DFT results

When the (100) surface plane of Al$_2$PAs (Pca2$_1$, No. 29) (10.2 Å thick film) is calculated with SCAN, the ionization potential is 5.79 eV. When a neutral selenium antisite on the tin site in a sheet of Pd$_5$SnSe$_2$ (32-atom supercell, referenced to the pure elements) is calculated with PET-MAD-S 1.6 (machine-learned potential), the formation energy E$_f$ is 1.79 eV.